First-principles data

When cubic PdTcZr2 (space group No. 225) is calculated with r2SCAN meta-GGA, the real permittivity ε′ at 633 nm is -2.7 and the imaginary part of the relative permittivity at 633 nm is 23.

When cubic AuMn4S8 (space group No. 216) is calculated with r2SCAN meta-GGA, the real permittivity ε′ at 633 nm is 5.3 and the imaginary part of the relative permittivity at 633 nm is 11.

We ran r2SCAN meta-GGA on LaScNi4Ga2 (space group P-6m2) and found that its real permittivity ε′ at 633 nm is 0.55 and its imaginary part of the relative permittivity at 633 nm is 16.

When Zr4TiCo (space group P4/mcc) is calculated with r2SCAN meta-GGA, the real permittivity ε′ at 633 nm is -3.3 and the imaginary part of the relative permittivity at 633 nm is 23.

We ran r2SCAN meta-GGA on orthorhombic Fe2NiPt3 (space group No. 65) and found that its real permittivity ε′ at 633 nm is -2.6 and its imaginary part of the relative permittivity at 633 nm is 30.

We ran r2SCAN meta-GGA on cubic AgYZn4 (space group No. 216) and found that its real permittivity ε′ at 633 nm is -13 and its imaginary part of the relative permittivity at 633 nm is 24.

When rhombohedral GaLaRh2 (space group No. 166) is calculated with r2SCAN meta-GGA, the real permittivity ε′ at 633 nm is 0.65 and the imaginary part of the relative permittivity at 633 nm is 23.

We ran r2SCAN meta-GGA on hexagonal GaGeYb (space group No. 194) and found that its real permittivity ε′ at 633 nm is 8.6 and its imaginary part of the relative permittivity at 633 nm is 18.

When rhombohedral B2CU (space group No. 166) is calculated with r2SCAN meta-GGA, the real permittivity ε′ at 633 nm is 2.5 and the imaginary part of the relative permittivity at 633 nm is 16.

When tetragonal GaPt6Y (space group No. 123) is calculated with r2SCAN meta-GGA, the real permittivity ε′ at 633 nm is 7.0 and the imaginary part of the relative permittivity at 633 nm is 27.

When tetragonal Hf2N2Rh (space group No. 139) is calculated with r2SCAN meta-GGA, the real permittivity ε′ at 633 nm is 4.8 and the imaginary part of the relative permittivity at 633 nm is 4.3.

We ran r2SCAN meta-GGA on Ba2ScSnO6 (space group Fm-3m) and found that its real permittivity ε′ at 633 nm is 2.1 and its imaginary part of the relative permittivity at 633 nm is 0.17.